First-principles data

[PET-MAD-S 1.6 (machine-learned potential)] TiN (titanium nitride) in #225, lattice parameters set to ZrN values (remark: without LO-TO splitting): top zone-centre optical mode = 273 cm^-1
[PBEsol] 1T-VTe2, lattice parameters set to PtTe2 values: density of states within about 0.2 eV of the Fermi energy = 1.320 states/eV per atom, spin polarization around the Fermi energy = 67.13 %, maximum local spin moment = 1.639 μ_B
[LDA] Fe in #225, +1.6% (001) biaxial strain, out-of-plane dimension fixed (remark: doubtful): density of states within about 0.2 eV of the Fermi energy = 1.659 states/eV per atom, average electron speed at the Fermi level = 3.858 10⁵ m/s
[PBE] Mg2TiGeO6 in R3, +1.6% biaxial strain in the (0001) plane: ε⊥ (normal to the (0001) plane) = -0.957 %
[HSE06] Mn2AsPS6, 2D sheet, ε_biax = +6% in plane: calculated VBM–CBM gap = 0.00 eV
[Stillinger-Weber (force field)] Cd4SSeTe2 in #6 (remark: without LO-TO splitting): top zone-centre optical mode = 339 cm^-1
[PET-OMat-S (machine-learned potential)] Al2Rh in P4/mmm, +6.75% shear strain between [100] and [001]: lowest optical-branch frequency at the BZ center (negative for an imaginary mode) = 156.9 cm^-1
[PBE+D3] Sr-Zn-Bi compound Sr2ZnBi2 in #72: atomic volume = 33.9 Å3/atom
[PBE] WIrO6 (tungsten iridium oxide) in #123, -0.5% (100) biaxial strain: density of states within about 0.2 eV of the Fermi energy = 0.397 states/eV per atom, energy relative to the unstrained structure = 0.906 meV per atom, average in-plane normal stress (+ tensile, − compressive) = -2.021 GPa
[MACE-MPA-0 (machine-learned potential)] MgCdSn2S4 (magnesium cadmium tin sulfide) in #38 (remark: without LO-TO splitting): top zone-centre optical mode = 295 cm^-1
[PBE] AlInN2 (aluminum indium nitride) in #166: calculated lowest direct bandgap = 2.054 eV [measured: Al0.5In0.5N (alloy, wurtzite, P63mc): optical gap 2.56 eV (film, sputtered on sapphire, degenerate n-type 10^20-10^21 cm-3, Burstein-Moss shifted)]
[PBE] LaSn2NbO6 (lanthanum tin niobium oxide) in #123: E_form = -1.80 eV per atom